Crystal, Space group, System, Functional, Remark, Result
TiAl3, No. 139, "C at a vacancy trap on the Ti sublattice, C next to 4 Al and 1 Ti, including the vacancy's formation, C taken from diamond, removed Ti referred to the pure element", r²SCAN, not checked against measurements; a site further from the vacancy may bind it more, solution energy without ZPE correction 3.45 eV
amorphous SiO2 with one OH group to six Si (modelled as Si36O75H6), -, "one CO molecule, at one cell's lowest site, centred 3.06 Å from the nearest atom of the undisturbed glass, closest contact C to H 2.16 Å", r2SCAN on r2SCAN+rVV10 geometries, not checked against measurements; the glass is a bond-switching model, energy of solution from the gas phase (negative if energetically favourable) -0.09 eV
amorphous-phase Si2N2O, -, "one He atom, at one cell's lowest site, centred 2.58 Å from the nearest atom of the undisturbed glass, closest contact He to O 2.60 Å", r2SCAN+rVV10, not checked against measurements; a learned potential made the glass, energy of solution from the gas phase (negative if energetically favourable) 0.02 eV; zero-point energy (ZPE) contribution to the energy of solution 0.04 eV
RuAl, Pm-3m, "S trapped at a vacancy of Al, S next to 8 Ru and 6 Al, including the vacancy's formation, S taken from H2S with release of H2, removed Al referred to the pure element", r²SCAN, not checked against measurements, solution energy without ZPE correction 1.65 eV; ZPE-corrected solution energy 1.55 eV
NiAl, No. 221, "titanium replacing nickel (Ti_{Ni}), rich limits set by the pure elements or spontaneous vacancies, ignoring other compounds", optB86b-vdW on r2SCAN geometries, not checked against measurements, "E_sol(Ti), Ni-rich, μ_Ti = E_bulk(Ti) 1.88 eV; E_sol(Ti), Al-rich, μ_Ti = E_bulk(Ti) 0.81 eV"
amorphous SiOCN containing 11 atomic percent hydrogen (modeled as Si40O40N18C10H14), -, "one HF molecule, at one cell's lowest site, centred 1.83 Å from the nearest atom of the undisturbed glass, closest contact H to N 1.45 Å", rev-vdW-DF2 on r2SCAN+rVV10 geometries, "not checked against measurements; the glass is a bond-switching model; for the intact gas, which may also react with the glass", energy of solution from the gas phase (negative if energetically favourable) -0.75 eV
interstitial Ti in amorphous W2C, -, "relaxed from the largest voids, mean over sites", PBEsol on r2SCAN geometries, not checked against measurements; a learned potential made the glass; the glass settled further at some sites, solution energy referenced to bulk Ti -0.99 eV
interstitial Ge in amorphous SiO2, -, "charge +3, Fermi level at mid-gap, mean over cells' lowest sites", PBEsol on r2SCAN geometries, not checked against measurements; a learned potential made the glass; charge or spin leaves the guest in some cells, solution energy referenced to bulk Ge 7.94 eV; formation energy with μ_Ge set to the energy of an isolated Ge atom 3.79 eV
interstitial Ru in amorphous LaAlO3, -, "charge +3, Fermi level at mid-gap, mean over cells' lowest sites", DD-PBE0 on r2SCAN geometries, not checked against measurements; a learned potential made the glass, formation energy with μ_Ru set to the energy of an isolated Ru atom -2.93 eV
"interstitial metal atom, Cu, in a-SiN:H with hydrogen concentration of 20 at.%", -, "charge +2, Fermi level at mid-gap, mean over cells' lowest sites", r2SCAN+rVV10 on r2SCAN geometries, not checked against measurements; the glass is a bond-switching model; the glass settled further in some cells; the guest binds to a flaw of the glass in some cells, solution energy referenced to bulk Cu 3.62 eV; formation energy with μ_Cu set to the energy of an isolated Cu atom -0.52 eV
Ti2AlN, No. 194, cobalt at an interstitial site (Co_{i}), PBEsol on r2SCAN geometries, not checked against measurements, solution energy of Co relative to bulk Co 1.27 eV
interstitial Pd in amorphous TaN, -, "relaxed from the largest voids, mean over sites", r²SCAN, not checked against measurements; a learned potential made the glass; the glass settled further at some sites, solution energy referenced to bulk Pd 0.50 eV
Ta2N, P-31m, "Cl trapped at a vacancy of Ta, Cl next to 5 Ta and 4 N, including the vacancy's formation, Cl taken from Cl2 gas, removed Ta referred to the pure element", r²SCAN, not checked against measurements, solution energy without ZPE correction 3.00 eV; ZPE-corrected solution energy 3.03 eV
organosilica glass (SiCOH) with Si:CH3 = 3:1 (model composition Si30C10O55H30), -, "one H2O molecule, at one cell's lowest site, centred 2.59 Å from the nearest atom of the undisturbed glass, closest contact H to O 2.01 Å", r2SCAN on r2SCAN+rVV10 geometries, not checked against measurements; the glass is a bond-switching model, energy of solution from the gas phase (negative if energetically favourable) -0.41 eV
HfB2, No. 191, "copper replacing hafnium (Cu_{Hf}), rich limits set by the pure elements or spontaneous vacancies, ignoring other compounds", r²SCAN, not checked against measurements; may not be converged with the cell's size, "E_sol(Cu), Hf-rich, μ_Cu = E_bulk(Cu) 4.82 eV; E_sol(Cu), B-rich, μ_Cu = E_bulk(Cu) 1.61 eV"
VN, No. 187, "aluminum replacing nitrogen (Al_{N}), rich limits set by the pure elements or spontaneous vacancies, ignoring other compounds", RPBE on r2SCAN geometries, not checked against measurements; a structure wasn't relaxed in its final electronic state, "E_sol(Al), V-rich, μ_Al = E_bulk(Al) 6.58 eV; E_sol(Al), N-rich, μ_Al = E_bulk(Al) 8.53 eV"
"an extra Ru atom in hydrogenated amorphous silicon, with 10% H", -, "charge +2, Fermi level at mid-gap, mean over cells' lowest sites", DD-PBE0 on r2SCAN geometries, not checked against measurements; a learned potential made the glass; an electronic state is unsure; charge or spin leaves the guest in some cells; the glass settled further in some cells, formation energy with μ_Ru set to the energy of an isolated Ru atom -5.71 eV
W, No. 229, "hydrogen at an interstitial site (H_{i}), most stable site, H next to 4 W, H taken from H2 gas", r2SCAN+rVV10 on rescaled r2SCAN geometries, -, solution energy without ZPE correction 0.92 eV; E_sol incl. r2SCAN ZPE 1.05 eV
WC, P-6m2, "O trapped at a vacancy of C, O next to 6 W and 8 C, including the vacancy's formation, O taken from H2O with release of H2, removed C referred to the pure element", r2SCAN+rVV10 on rescaled r2SCAN geometries, not checked against measurements, solution energy without ZPE correction 0.26 eV; E_sol incl. r2SCAN ZPE 0.04 eV
amorphous-phase SiO2, -, "one Ne atom, at one cell's lowest site, centred 3.02 Å from the nearest atom of the undisturbed glass, closest contact Ne to O 3.04 Å", rev-vdW-DF2 on r2SCAN+rVV10 geometries, not checked against measurements; a learned potential made the glass, energy of solution from the gas phase (negative if energetically favourable) -0.11 eV
Si-rich a-SiN:H with 13 at.% H (Si52N56H16 model), -, "one H2O molecule, at one cell's lowest site, centred 2.32 Å from the nearest atom of the undisturbed glass, closest contact H to N 1.83 Å", r2SCAN on r2SCAN+rVV10 geometries, "not checked against measurements; the glass is a bond-switching model; for the intact gas, which may also react with the glass", energy of solution from the gas phase (negative if energetically favourable) -0.39 eV
TiSi2, No. 70, "F at a vacancy trap on the Si sublattice, F next to 2 Ti and 1 Si, including the vacancy's formation, F taken from F2 gas, removed Si referred to the pure element", r²SCAN, not checked against measurements, solution energy without ZPE correction -0.73 eV; ZPE-corrected solution energy -0.72 eV
TiN, Fm-3m, "Pt on Ti's site, rich limits set by the pure elements or spontaneous vacancies, ignoring other compounds", RPBE on r2SCAN geometries, not checked against measurements, "E_sol(Pt), Ti-rich, μ_Pt = E_bulk(Pt) 6.00 eV; E_sol(Pt), N-rich, μ_Pt = E_bulk(Pt) 4.24 eV"
amorphous SiBCN containing 8 atomic percent hydrogen (modeled as Si28B24N54C8H10), -, "one H2 molecule, at one cell's lowest site, centred 2.53 Å from the nearest atom of the undisturbed glass, closest contact H to H 2.51 Å", rev-vdW-DF2 on r2SCAN+rVV10 geometries, "not checked against measurements; the glass is a bond-switching model; for the intact gas, which may also react with the glass", energy of solution from the gas phase (negative if energetically favourable) -0.19 eV
Mo3Si, No. 223, "H at a vacancy trap on the Si sublattice, H next to 3 Mo, including the vacancy's formation, H taken from H2 gas, removed Si referred to the pure element", PBEsol on rescaled r2SCAN geometries, not checked against measurements, solution energy without ZPE correction 3.39 eV; E_sol incl. r2SCAN ZPE 3.43 eV
Al3Sc, No. 221, molybdenum replacing scandium (Mo_{Sc}), RPBE on r2SCAN geometries, not checked against measurements, "Mo impurity formation energy, referenced to bulk Mo and bulk Sc 1.54 eV"
extra Zn atom in amorphous SiO2 with one OH group per six Si, -, "charge +1, Fermi level at mid-gap, mean over cells' lowest sites", HSE06 on r2SCAN geometries, not checked against measurements; the glass is a bond-switching model, formation energy with μ_Zn set to the energy of an isolated Zn atom 0.17 eV
interstitial Pt in amorphous Ta36Si14N50, -, "relaxed from the largest voids, mean over sites", PBEsol on r2SCAN geometries, not checked against measurements; a learned potential made the glass; the glass settled further at some sites, solution energy referenced to bulk Pt 0.10 eV
Fe, No. 229, "bound vacancy–hydrogen pair, ferromagnetic, H next to 5 Fe, including the vacancy's formation, H taken from H2 gas", RPBE, not checked against measurements, solution energy without ZPE correction 1.78 eV; ZPE-corrected solution energy 1.78 eV
Ni2Si, No. 62, "oxygen at an interstitial site (O_{i}), most stable site, O next to 2 Si and 4 Ni, O taken from O2 gas", PBEsol on rescaled r2SCAN geometries, not checked against measurements, solution energy without ZPE correction 0.09 eV; E_sol incl. r2SCAN ZPE 0.11 eV
an extra Ir atom in amorphous Ti38B25N37, -, "relaxed from the largest voids, mean over sites", RPBE on r2SCAN geometries, not checked against measurements; a learned potential made the glass; the glass settled further at some sites, solution energy referenced to bulk Ir -0.01 eV
interstitial Al impurity in a-Si:H with hydrogen concentration of 10 at.%, -, "charge +1, Fermi level at mid-gap, mean over cells' lowest sites", PBEsol on r2SCAN geometries, not checked against measurements; a learned potential made the glass; the glass settled further in some cells; this method may prefer other sites, solution energy referenced to bulk Al -0.07 eV; formation energy with μ_Al set to the energy of an isolated Al atom -3.88 eV